Computed values

F8 Mn1 Zr1 (space group Cmmm); r²SCAN (remark: the crystal is unstable); energy to give off F2: 0.99 eV per molecule